Within r²SCAN+rVV10, N at the Te position (NTe) in α-germanium telluride is found to have a distance from the N atom to its nearest neighbour, Ge (charge -1) of 1.92 Å and a displacement of the N atom from the lattice site (charge -1) of 0.83 Å.
pseudomorphic cobalt on palladium (110) was studied in rev-vdW-DF2 (remark: the same calculation in r2SCAN+rVV10 missed its lab check on wetting; two layers have merged into one denser, buckled layer), where its energy per atom to add monolayer 3 from the unstrained bulk metal equals -0.32 eV.
The Cl-vacancy pair (ClO–VAl) in corundum (alumina) (charge -1, spin 1/2, about C1 symmetry, nucleus: O with 4 Al at 1.85 to 2.08 Å, 2.31 Å from the atom with the most spin) was studied in r²SCAN on HSE06 geometries, where its quadrupole coupling eQVzz/h of ¹⁷O equals 3.03 MHz and its net spin on the atom (in its Voronoi cell) equals 0.119 electrons.
the gas-phase reaction Fe(CO)3 → Fe(CO)2 + CO was studied in PBE0-D3(BJ) (remark: this method missed its lab check), where its bond dissociation enthalpy at 298 K equals 145.3 kJ/mol and its reaction entropy at 298 K and 1 bar equals 141 J/(mol K).
Within rev-vdW-DF2//r²SCAN+rVV10, GaMe3 adsorbed on bare β-Ga2O3(010) (0.73 intact molecules per nm²) (remark: not checked against measurements; the surface is metastable, as it has a lower form; at best metastable, as a reacted form is lower in r2SCAN+rVV10) is found to have an adsorption energy (negative if bound) of -1.12 eV.
the intermediate in the aqueous cleavage of the Ge-H bond of GeF3-H by F⁻ (3 further explicit waters, etchant at 1 mol/L, associative path; at this point: adduct) was studied in ωB97M-V/SMD//B3LYP-D4, where its Ge-H Wiberg bond order (bond to the leaving group) equals 0.87, its intrinsic atomic orbital charge on the central Ge equals 1.59 e, its intrinsic atomic orbital charge on the leaving H equals -0.12 e and its Ge-O Wiberg bond order (new bond) equals 0.72.
the reaction cod* + O* → cyclo[CCH2CH2CHCHCH2CH2CH]* + OH* on Ir(111) (cod: 1,5-cyclooctadiene) was studied in rev-vdW-DF2 (remark: this method missed its lab check), where its activation barrier from the separately adsorbed reactants equals 0.96 eV.
the dissociation equilibrium [Co(C₂H₈N₂)(H₂O)₄]²⁺ ⇄ H⁺ + [Co(C₂H₈N₂)(OH)(H₂O)₂]⁺ + H₂O in aqueous medium (ligand, in any protonation state: ethylenediamine) was studied in ωB97M-V/C-PCM//B3LYP-D4 with no outer waters and a literature proton hydration energy (remark: the same calculation in ωB97M-V/SMD missed its lab check), where its pKa at 25 °C equals 9.6.
Within r²SCAN+rVV10, ZrO₂ with the monoclinic P21/c structure, La acceptors on 12.5% of the cation sublattice, O-site vacancies (3.12%) providing charge compensation (ε_xx = ε_yy = +2% referred to the polar phase's (111) plane, this phase's own lowest-energy orientation, one SQS realization, Zr₂₈La₄O₆₂) is found to have a mean Born effective charge of La of 4.33 e, a mean Born effective charge of Zr of 5.26 e and a mean Born effective charge of O of -2.66 e.
SiH₄(a) + Br(a) → SiH₃(a) + HBr(a) on tetragonal MoSi₂(112) (Si-terminated) was studied in RPBE//rev-vdW-DF2, where its activation barrier from the separately adsorbed reactants equals 1.53 eV.
Within PBEsol + Boltzmann transport with a constant mean free path, La₃TlC [Pm3̄m] (cell and coordinates from the r²SCAN meta-GGA) (remark: the same calculation in r2SCAN missed its lab check) is found to have an apparent carrier density from the size of the mean Hall coefficient at 295 K of 1.26 ×10²² cm⁻³ and a Hall mobility at 295 K per nm of mean free path of 2.00 cm²/(V s).
Within DFT (LDA), wurtzite-type GaN with calcium substituted on 8.33% and tantalum on 4.17% of the cation sites (zero stress, one Ga₄₂Ca₄Ta₂N₄₈ SQS supercell, coherent switching path through the planar layered-hexagonal structure) (remark: the same calculation in r2SCAN+rVV10 missed its lab check; real films switch at far lower fields) is found to have an intrinsic coercive field from the path's steepest slope (forward) of 32.2 MV/cm and an intrinsic coercive field from the path's steepest slope (backward) of 33.3 MV/cm.
Within ωB97M-V//ωB97X-D3(BJ), the vapor-phase conversion of MoF₆ to Mo(N(CH₃)₂)F₅ by protonolysis with HN(CH₃)₂ (byproduct HF) (remark: this method missed its lab check on transition metals' reaction enthalpies) is found to have a reaction enthalpy at 298 K of -11.0 kJ/mol, a Gibbs energy of reaction at 100 °C and 1 bar of -13.2 kJ/mol, a Gibbs energy of reaction at 200 °C and 1 bar of -13.0 kJ/mol, a Gibbs energy of reaction at 300 °C and 1 bar of -12.7 kJ/mol and a Gibbs energy of reaction at 400 °C and 1 bar of -12.5 kJ/mol.
Within PBEsol + Landauer transport, Cl occupying Al sites at a symmetric tilt boundary in CsCl-type NiAl (Σ = 5, boundary plane (210), tilt axis [001]) (5.45 solute atoms/nm²) (remark: the same calculation in r2SCAN missed its lab check on pure metals' clean boundaries; may not be converged) is found to have a specific resistance added to the clean boundary's of 0.527 fΩ m², a specific resistance of 1.31 fΩ m², a mean electron reflection probability of 57.2 % and a Landauer conductance per area of 0.4370 ×10¹⁵ S/m².
the transition state of the gas-phase silylation In(CH3)3 + SiHCl3 → In(SiCl3)(CH3)2 + CH4 (singlet path) was studied in ωB97X-D3(BJ), where its In-C distance (breaking bond) equals 2.37 Å, its In-C Mayer bond order (breaking bond) equals 0.57, its H-Si distance (breaking bond) equals 1.81 Å, its H-Si Mayer bond order (breaking bond) equals 0.47, its In-Si distance (forming bond) equals 2.89 Å and its In-Si Mayer bond order (forming bond) equals 0.28.
Within harmonic transition-state theory on RPBE//rev-vdW-DF2, the reaction SiH3SiH2SiH2* → SiH3SiH2* + SiH2* on Si/Ti-terminated C54-TiSi2(131) (axes a < b < c) (remark: a bond is so stretched that an adsorbate may be little more than its pieces; the barrier may be too low, as DFT didn't follow the whole path) is found to have a log10 of the forward rate constant in s⁻¹ (200 °C) of 6.2, a log10 of the forward rate constant in s⁻¹ (300 °C) of 7.5 and a log10 of the forward rate constant in s⁻¹ (400 °C) of 8.4.